Computed values

Within HSE06+D3, 2H-WS2 [P63/mmc] (+6.75% shear strain between [0001] and [1-100]) is found to have a min. optical phonon freq. at Γ (imag. as negative) of 14.93 cm⁻¹.